Calculated properties

Q: What does r2SCAN+D3(BJ) give for GaBNAs [P-6m2]?
A: The cell volume per atom is 16 A^3/atom.